We ran GGA-PBEsol on SrLi (Pm-3m) and found that its phonon-limited resistivity at 300 K is 15 μΩ cm.

When hexagonal WC (P-6m2) (+2.4% uniaxial strain along [0001]) is calculated with GGA-PBEsol, the phonon-limited resistivity at 300 K is 12 μΩ cm. In experiments on unstrained WC (P-6m2), the resistivity is 19 μΩ cm.

When YAuGe (P6_3mc) (in the LuAuGe lattice) is calculated with GGA-PBEsol (remark: doubtful), the phonon-limited resistivity at 300 K is 65 μΩ cm.

We ran r²SCAN on V (Im-3m) (remark: doubtful) and found that its phonon-limited resistivity at 300 K is 33 μΩ cm. Experiment gives it a resistivity of 20 μΩ cm (bcc, 300 K).

When Li (Fm-3m) (ε_biax = +1.2% in the (110) plane) is calculated with GGA-PBEsol, the phonon-limited resistivity at 300 K is 10 μΩ cm. As measured, unstrained Li (bcc, Im-3m) has a resistivity of 8.5 μΩ cm (273 K, limit for highest purity, annealed).

When Al (Fm-3m) is calculated with GGA-PBEsol, the phonon-limited resistivity at 300 K is 2 μΩ cm. As measured, it has a resistivity of 2.7 μΩ cm (fcc, bulk).

We ran r²SCAN on HfTiN2 (P-6m2) (in the HfZrN2 lattice) and found that its phonon-limited resistivity at 300 K is 54 μΩ cm.

We ran r²SCAN on hexagonal close-packed Y (+1.5% biaxial strain in (11-20), no Poisson relaxation) and found that its phonon-limited resistivity at 300 K is 64 μΩ cm. When unstrained Y (P63/mmc) is measured, the resistivity is 60.2 μΩ cm.